Simulation summary

| Formula | Space group | System | Method | Remark | Result |
|---|---|---|---|---|---|
| amorphous In-Ga-Zn oxide (In:Ga:Zn = 2:1:1) | - | Zn atom (neighbours O at 1.90, 1.91, 2.05 and 2.31 Å; nearest metal Ga at 3.21 Å; 3.06 Å from the defect) at an O vacancy (charge +2; the missing O was bonded to 3 In and 1 Zn; nearest metals In at 2.1 Å, In at 2.4 Å, Zn at 2.5 Å, In at 2.8 Å and Zn at 3.1 Å) | HSE06 ΔSCF on r2SCAN geometries | not checked against measurements; a learned potential made the glass; includes a lasting rearrangement of the glass; without the cell's charged background, about 0.2 eV higher per unit of positive charge | core-level Zn 2p binding-energy shift (relative to its element's mean in the defect-free film) 0.13 eV |
| the reaction CHCHCHCHC* → CHCHCHC* + CH* on Si-terminated TiSi(210) (axes b < c < a) | - | - | RPBE//rev-vdW-DF2 | the barrier may be too low, as DFT didn't follow the whole path | activation barrier from the adsorbed reactant 1.28 eV |
| N on O's site in amorphous In-Ga-Zn oxide (In:Ga:Zn = 3:2:1) | - | at an O site originally bonded to Ga at 1.85 Å, Ga at 1.97 Å, In at 2.25 Å, In at 2.63 Å | HISS | a learned potential made the glass; not checked against measurements, and a related check on crystals missed; a single hole may be bound too weakly; one site in one model | transition level below conduction band (+1/0) 1.84 eV; transition level above valence band (+1/0) 1.59 eV |
| free pair of neutral scandium and indium atoms | - | ΔE = E_pair − ΣE_atom, lowest electronic state identified | scalar-relativistic CCSD(T) | not checked against measurements | interaction energy (2.4 Å apart) -0.005 eV; interaction energy (2.6 Å apart) -0.547 eV |
| an isolated pair of neutral Mn and Co atoms | - | lowest electronic state found, head-on collision, by centre-of-mass energy | scalar-relativistic MP2 | not checked against measurements; far from CCSD(T), as second order isn't enough | distance of closest approach (at 10 eV) 1.233 Å; distance of closest approach (at 30 eV) 1.095 Å |
| solid SnBr4 | - | molecular crystal, space group P21/c, 4 formula units per primitive cell | r2SCAN-D4//rev-vdW-DF2 | the same calculation in rev-vdW-DF2 missed its lab check on differences between like compounds; melting and decomposition are ignored | log10 of the vapor pressure in Pa (-25 °C) 2.6; log10 of the vapor pressure in Pa (25 °C) 4.4; log10 of the vapor pressure in Pa (75 °C) 5.7; sublimation temperature at a vapor pressure of 1 Torr 238 K |
| amorphous SiO2 with 4.1 OH per nm² | - | C atom (in a molecule with no bond to the surface; bonded to 2 H, C and Ga; one of 3 alike) of intact adsorbed GaEt3, coverage 0.69 per nm² | r2SCAN ΔSCF on r2SCAN+rVV10 geometries | its lab check passed, but had no case like this; one small patch, and a learned potential made the glass; the surface is metastable, as it has a lower form | core-level C 1s binding energy (from the vacuum level of the adsorbate-free surface, calibrated to one measured line) 288.19 eV |
| (N, F) co-doped TiO2 in the α-PbO2 structure (1 N and 1 F on O sites per 8 f.u.) | - | most stable configuration found, fully relaxed cell | r2SCAN+rVV10 | this method missed its lab check; these methods wrongly put other TiO2 phases below rutile; the α-PbO2-type cell's phonons weren't tested | energy relative to the rutile phase -13.8 meV per formula unit |
| amorphous Si3N4 with 4.3 NH2 and 4.3 NH per nm² | - | reaction Ru(chd)(CO)3 → RuC9H8O3(NH2)* (in which the surface's Si-N bond parts, with what it took from the surface in brackets; Ru(chd)(CO)3 = tricarbonyl(1,3-cyclohexadiene)ruthenium), 1.16 nm² cell | ωB97M-V//r2SCAN+rVV10 | r2SCAN+rVV10 missed its lab check on barriers; its edge-sharing tetrahedra may be unusually reactive; one patch of a glass that a learned potential made; the slab has a lower form | activation barrier (from the adsorbed state) 1.84 eV; transition-state energy (relative to the separated reactants) 0.97 eV |
| reaction Al(hfac)(CH3)* → Al(CH3)* + hfac* on Al-terminated θ-CuAl2(001) | - | hfac: hexafluoroacetylacetonate | harmonic transition-state theory on r2SCAN+rVV10//rev-vdW-DF2 | the same calculation in rev-vdW-DF2 missed its lab check on barriers; the saddle has no imaginary mode on a rigid slab; the barrier may be too low, as DFT didn't follow the whole path | log10 of the forward rate constant in s⁻¹ (200 °C) -3.0; log10 of the forward rate constant in s⁻¹ (300 °C) -0.1; log10 of the forward rate constant in s⁻¹ (400 °C) 1.9 |
| 1.5×10²¹ cm⁻³ Ga-doped Si3Ge (P-4m2 host, Si-site dopant fraction 4.17%) | - | ordered alloy, periodic array of neutral dopants, site beside 2 Si and 2 Ge, at the undoped r2SCAN lattice, site symmetry mm2, no spin-orbit coupling | HSE06 on r2SCAN geometries | not checked against measurements; another form is close in energy, and other methods may prefer it | band velocity relative to the undoped band's (corrected for the array's band folding, at the Fermi surface) 1.02; spectral weight kept by the unfolded band (at the Fermi surface) 81 %; share of the band on Ga (at the Fermi surface) 8.7 %; share of the band on the replaced atom before doping (at the Fermi surface) 2.8 % |
| InP | F-43m, No. 216 | Cu in an interstitial site at the intrinsic (111) stacking fault, net charge +1 e | PBEsol on rescaled r2SCAN geometries (VASP) | not checked against measurements; uncertain by about 0.005 eV from the potential step across the fault | segregation energy (on the lowest site in the fault, negative if bound, from the side of the polar fault on which the guest's energy is lower) 0.003 eV |